1. L10 FePd: r2SCAN+DMFT at 600 K with a fixed double counting daylight transmittance of a metal's 10 nm film by DMFT 21 %, paramagnet's gap in DMFT's optics 0.0 eV, weight of the conductivity under 0.5 eV by DMFT, as a share of the bands' 41 %, absorption coefficient at 5000 nm by DMFT 31.2 per μm, reflectance at 5000 nm by DMFT 85 %, solar absorptance of a flat surface by DMFT 31.8 %
2. NdFe5Ga7 in Imm2: r2SCAN+DMFT at 600 K with a fixed double counting (remark: 4f levels left out) daylight transmittance of a metal's 10 nm film by DMFT 20 %, paramagnet's gap in DMFT's optics 0.0 eV, weight of the conductivity under 0.5 eV by DMFT, as a share of the bands' 82 %, absorption coefficient at 5000 nm by DMFT 25.0 per μm, reflectance at 5000 nm by DMFT 81 %, solar absorptance of a flat surface by DMFT 43.4 %